{"formula": "SmB2C2", "sg": "P4/mbm", "xc": "HISS", "calculated band gap [eV]": 0.00}
{"formula": "K2RuCl4Br2", "sg": "I4/mmm", "case": "(100) surface, 10.4 Å film", "xc": "r²SCAN+D3(BJ)-ATM", "E_vac − E_VBM [eV]": 6.12}
{"formula": "Sc7Rh2Se2", "sg": "Imm2", "xc": "PET-OMat-S (machine-learned potential)", "cell volume per atom [Å3/atom]": 20.5}
{"formula": "B2PSb", "sg": "R3m", "xc": "PET-OMat-S+D3(BJ) (machine-learned potential)", "cell volume per atom [Å3/atom]": 14.6}
{"formula": "BeTlBr3(001)", "sg": "C2/m", "case": "16.3 Å thick film", "xc": "PBEsol", "E_vac − E_CBM [eV]": 3.07}
{"formula": "HfZr2TiN4", "sg": "P3m1", "xc": "PBEsol+DMFT", "largest local d moment surviving at long times in the paramagnet [μB]": 0.074, "largest unscreened (instantaneous) d-shell local moment [μB]": 1.394}
{"formula": "CaO (quicklime)", "sg": "P6_3/mmc", "case": "(10-11) surface plane, 8.3 Å thick film", "xc": "PBEsol", "E_vac − E_CBM [eV]": 2.87, "measured": "CaO (Fm-3m): electron affinity = 0.8 eV (approximate)"}
{"formula": "La4CoBi2", "sg": "Cmmm", "xc": "PBEsol", "Debye temperature (elastic) [K]": 178.1}
{"formula": "ScNbSi", "sg": "P4/nmm", "xc": "PBEsol", "formation energy [eV atom⁻¹]": -0.69}
{"formula": "Ti3B3N", "sg": "Cmcm", "case": "(001) surface, 4.5 Å film", "xc": "r²SCAN+D3(BJ)-ATM", "calculated band gap [eV]": 0.00}
{"formula": "HfTi3As2P2(11-20)", "sg": "P3m1", "case": "8.9 Å thick film", "xc": "PBEsol", "surface energy per unit area [J m-2]": 1.91}
{"formula": "Cs2Rb2ZnBi2", "sg": "R-3m", "xc": "HSE06", "CBM effective mass [m_e]": 0.23}